| Crystal | Symmetry | Case | Theory | Remark | Formation energy [eV] |
|---|---|---|---|---|---|
| Ba-Mg-Au-Zn compound BaMgAu$_2$Zn$_2$ | C2/m | neutral vacant Zn site (Va$_\text{Zn}$), supercell size: 24 atoms, reference: pure elements | HSE | doubtful: it includes the strain energy of another functional's geometry | 0.8 |
| O$_6$SbTeTl | P312 | neutral Xe in an interstitial position (Xe$_\text{i}$), supercell size: 27 atoms, reference: pure elements | DFT-LDA | doubtful: it includes the strain energy of another functional's geometry | 1.8 |
| ordered Cd$_{0.25}$Zn$_{0.75}$S$_{0.25}$Te$_{0.75}$ | Pm | neutral vacant Te site (Va$_\text{Te}$) (site 6 of 6), supercell size: 32 atoms, reference: pure elements | PET-OMAD-S+D3(BJ) (machine-learned potential) | - | 3.2 |
| ScPd2AgGa2 | P-3m1 | neutral Pd-on-Ag antisite, 36-atom cell, from the pure elements | HSE | doubtful: it includes the strain energy of another functional's geometry | -1.4 |
| ordered In$_{0.25}$Ga$_{0.75}$Se$_{0.75}$S$_{0.25}$ | - | neutral vacant S site (Va$_\text{S}$) in a sheet, supercell size: 48 atoms, reference: pure elements | PET-OMAD-S (machine-learned potential) | - | 3.0 |
| titanium chromium arsenide (TiCrAs) | P$\bar{6}$2m | neutral As on the Ti site (As$_\text{Ti}$), supercell size: 27 atoms, reference: pure elements | SevenNet-l3i5 (machine-learned potential) | - | 2.4 |
| Rb2CaZn2S4 | C2/m | neutral S vacancy (3-fold site), 36-atom cell, from the pure elements | HSE | doubtful: it includes the strain energy of another functional's geometry | 3.5 |
| Mg15Sb | P-6m2 | neutral Sb-on-Mg antisite (site 2 of 5), 48-atom cell, Sb-rich | GGA-PBEsol | doubtful | -0.5 |
| In3GaPSb3 | P1 | neutral Ga-on-Sb antisite (next to 4 In), 32-atom cell, from the pure elements | r²SCAN | - | 1.5 |
| ordered Hf$_{0.25}$Ti$_{0.75}$O$_2$ | Immm | neutral vacant O site (Va$_\text{O}$) (site 2 of 3), supercell size: 36 atoms, reference: pure elements | r²SCAN | doubtful | 5.3 |
| Ge$_7$S$_2$Se$_2$Te$_3$ | Cm | neutral native Ge interstitial (Ge$_\text{i}$), supercell size: 56 atoms, reference: pure elements | PET-MAD-S 1.6 (machine-learned potential) | - | 1.3 |
| rubidium copper trichloride | I4/mmm | neutral Cl on the Cu site (Cl$_\text{Cu}$) (4-fold site), supercell size: 30 atoms, reference: pure elements | DFT-LDA | doubtful: it includes the strain energy of another functional's geometry | 1.4 |
| ordered In$_{0.125}$Al$_{0.875}$N | Cm | neutral vacant Al site (Va$_\text{Al}$) (site 4 of 5), supercell size: 32 atoms, reference: pure elements | HSE | doubtful: it includes the strain energy of another functional's geometry | 9.5 |
| ordered Sc$_{0.25}$In$_{0.375}$Ga$_{0.375}$N | Cm | neutral vacant Ga site (Va$_\text{Ga}$) (site 1 of 3), supercell size: 32 atoms, reference: pure elements | r²SCAN | doubtful: the cell, or its vacuum, may be too small for this result | 6.7 |
| iron gallium germanide (Fe$_3$GaGe$_2$) | P6/mmm | neutral vacant Ge site (Va$_\text{Ge}$), supercell size: 36 atoms, reference: pure elements | GGA-PBEsol | - | 3.0 |
| InGa6As7 | I-4m2 | neutral In-on-Ga antisite (site 3 of 3), 28-atom cell, from the pure elements | HSE | doubtful: it includes the strain energy of another functional's geometry | 0.4 |
| CSeTiZr | P6$_3$mc | neutral vacant C site (Va$_\text{C}$), supercell size: 32 atoms, reference: pure elements | GGA-PBEsol | - | 3.0 |
| MgO$_{10}$P$_2$V$_2$ | C2/m | neutral native P interstitial (P$_\text{i}$), supercell size: 30 atoms, reference: pure elements | HSE | doubtful: it includes the strain energy of another functional's geometry | 1.0 |
| titanium bismuth selenide (TiBiSe$_2$) | P$\bar{6}$m2 | neutral Ti on the Bi site (Ti$_\text{Bi}$), supercell size: 36 atoms, reference: pure elements | DFT-LDA | doubtful: it includes the strain energy of another functional's geometry | 0.1 |
| Rh-Cu compound RhCu$_7$ | Fm$\bar{3}$m | neutral Cu on the Rh site (Cu$_\text{Rh}$), 32-atom host supercell, Rh-rich regime | TM | doubtful: it includes the strain energy of another functional's geometry | -0.1 |
| Y2IrNi | Fm-3m | neutral Ni vacancy, 32-atom cell, from the pure elements | HSE | doubtful: it includes the strain energy of another functional's geometry | 0.2 |
| lanthanum tin germanide (La$_5$SnGe$_2$) | Fmmm | neutral vacant Sn site (Va$_\text{Sn}$), supercell size: 32 atoms, reference: pure elements | SOGGA | doubtful: it includes the strain energy of another functional's geometry | 3.4 |
| lutetium gallium oxide (Lu$_5$Ga$_3$O) | Fmmm | neutral vacant Ga site (Va$_\text{Ga}$) (9-fold site), supercell size: 36 atoms, reference: pure elements | r²SCAN | - | 2.8 |
| ordered Zr$_{1.5}$Ti$_{1.5}$TaSi$_4$ | Pm | neutral vacant Ti site (Va$_\text{Ti}$) (site 1 of 3), supercell size: 32 atoms, reference: pure elements | r²SCAN | - | 2.6 |
| Pt-Ni-Cu-Al compound Pt$_2$NiCuAl$_6$ | P3m1 | neutral vacant Al site (Va$_\text{Al}$) (next to 3 Cu and 3 Pt), supercell size: 30 atoms, reference: pure elements | HSE | doubtful: it includes the strain energy of another functional's geometry | 1.8 |
| platinum bismuth telluride (Pt$_2$BiTe$_3$) | P$\bar{3}$m1 | neutral Pt on the Te site (Pt$_\text{Te}$), supercell size: 36 atoms, reference: pure elements | GGA-PBEsol | - | 1.5 |
| HfTiGe | P31m | neutral Ge vacancy (next to 3 Hf and 6 Ti), 27-atom cell, from the pure elements | SCAN+rVV10 | doubtful: it includes the strain energy of another functional's geometry | 3.9 |
| Ca2Pt3Zn | R-3m | neutral O interstitial, 24-atom cell, from the pure elements | r²SCAN | - | -1.5 |
| Mg-La-Pd compound Mg$_{10}$LaPd$_2$ | P$\bar{1}$ | neutral vacant Mg site (Va$_\text{Mg}$) (8-fold site), supercell size: 26 atoms, reference: pure elements | mBEEF | doubtful: it includes the strain energy of another functional's geometry | 0.7 |
| Yb-Cu-Al compound YbCu$_4$Al$_8$ | Immm | neutral Cu on the Al site (Cu$_\text{Al}$) (10-fold site), supercell size: 26 atoms, reference: pure elements | GGA-PBEsol | doubtful: it relaxed to a cell whose proportions differ from the given one's by over 8% | -0.4 |
| MgPb6S7 | P-1 | neutral S vacancy (site 2 of 4), 28-atom cell, from the pure elements | r²SCAN | - | 2.4 |
| calcium sulfide (Ca$_6$S$_5$) | C2/m | neutral H in an interstitial position (H$_\text{i}$), 33-atom host supercell, S-rich regime | r2SCAN+D4 | - | -0.7 |